Calculated properties

r²SCAN run on LiNdTi2O6 (Pmc21) (remark: signs depend on the cell's orientation) finished: d15 coefficient = -16.9 pC/N, d24 coefficient = -61.9 pC/N, d31 coefficient = 9.6 pC/N, d32 coefficient = -2.0 pC/N, d33 coefficient = -25.0 pC/N
r²SCAN run on TlBiP2S6 (P2_1) (remark: signs depend on the cell's orientation) finished: d34 coefficient = 0.0 pC/N, d36 coefficient = 15.4 pC/N
r²SCAN+rVV10 and r²SCAN run on AgAl3As2Te2 (P-4m2) (remark: signs depend on the cell's orientation) finished: d15 coefficient = 0.3 pC/N, d31 coefficient = 0.7 pC/N
r²SCAN+rVV10 and r²SCAN run on MgZnTe2 (I-42d) (remark: signs depend on the cell's orientation) finished: d14 coefficient = 2.1 pC/N, d36 coefficient = 2.7 pC/N
r²SCAN+rVV10 and r²SCAN run on MgGaAlTe2Se2 (P1) (remark: signs depend on the cell's orientation) finished: d31 coefficient = 1.1 pC/N, d32 coefficient = -1.2 pC/N, d33 coefficient = 0.0 pC/N, d34 coefficient = -2.2 pC/N, d35 coefficient = -0.8 pC/N, d36 coefficient = 6.8 pC/N
r²SCAN+U and HSE06 run on LiMoP2O7 (P21) (remark: signs depend on the cell's orientation) finished: d34 coefficient = -2.0 pC/N, d36 coefficient = -0.5 pC/N
r²SCAN run on lithium zinc thiophosphate (LiZnPS4) (I-4) (remark: signs depend on the cell's orientation) finished: d14 coefficient = -0.7 pC/N, d15 coefficient = -1.1 pC/N, d31 coefficient = -1.7 pC/N, d36 coefficient = -14.4 pC/N
r²SCAN run on CuAlGeSe4 (I-4) (remark: signs depend on the cell's orientation) finished: d14 coefficient = 1.3 pC/N, d15 coefficient = 1.4 pC/N, d31 coefficient = 0.5 pC/N, d36 coefficient = 2.3 pC/N
r²SCAN run on Lu15ScO24 (C2) (remark: signs depend on the cell's orientation) finished: d34 coefficient = -0.4 pC/N, d36 coefficient = 0.0 pC/N
r²SCAN run on MgZrIrAl (F-43m) (remark: signs depend on the cell's orientation) finished: d14 coefficient = 12.5 pC/N
r²SCAN+rVV10 and r²SCAN run on Sr2ZnP2 (Cmc2_1) (remark: signs depend on the cell's orientation) finished: d15 coefficient = -1.9 pC/N, d24 coefficient = -24.9 pC/N, d31 coefficient = 4.3 pC/N, d32 coefficient = -42.9 pC/N, d33 coefficient = 35.3 pC/N
r²SCAN run on BiZnO3 (R3) (remark: signs depend on the cell's orientation) finished: d11 coefficient = -9.7 pC/N, d14 coefficient = 17.7 pC/N, d15 coefficient = -25.7 pC/N, d22 coefficient = 3.4 pC/N, d31 coefficient = -3.9 pC/N, d33 coefficient = -0.9 pC/N